{"compound": "hexagonal MgTe(10-10) covered by cubic VN(100)", "method": "r2SCAN+rVV10", "remark": "this method failed a lab check: work of separation", "work of separation [J m-2]": 0.64}
{"compound": "layered LiNbO2(0001) covered by rhombohedral CaSnF6(01-12)", "method": "r2SCAN+rVV10", "work of separation [J m-2]": 0.72, "minimum interfacial distance [Å]": 1.90, "potential step due to the interface dipole [eV]": 3.51}
{"compound": "Ge→In substitution at the NiGe(212)/Ge(001) junction interface", "system": "impurity sheet density 1.55×10¹⁴ cm⁻²", "method": "r²SCAN", "remark": "the Fermi level reaches a band edge; an idealized interface; this method failed its lab check", "Δφ_Bn, doped minus clean interface [eV]": 0.03}
{"compound": "orthorhombic YAlO3(001) covered by hexagonal LiPd(0001)", "method": "r2SCAN+rVV10", "minimum interfacial distance [Å]": 1.87, "potential step due to the interface dipole [eV]": 0.49}
{"compound": "chalcopyrite CuAlTe2(001) contacted by cubic HfN(100)", "method": "r2SCAN+rVV10 with HSE06 band edges", "remark": "this method failed a lab check: a barrier's change between two metals on one substrate", "Φ_Bn [eV]": 1.83, "Φ_Bp [eV]": 0.28}
{"compound": "TiAl on top of InAlP2(110)", "method": "r²SCAN", "areal energy density of the interface [J m-2]": -0.54}
{"compound": "cubic La2O3(110) covered by rhombohedral Ba3As2O8(01-12)", "method": "r2SCAN+rVV10", "work of separation [J m-2]": 1.04, "minimum interfacial distance [Å]": 2.36, "potential step due to the interface dipole [eV]": 0.56}
{"compound": "CuZn(110) bonded to CuAlO2(01−12) (delafossite structure)", "method": "r2SCAN+rVV10 with HSE06 band edges", "Φ_Bn [eV]": 1.92}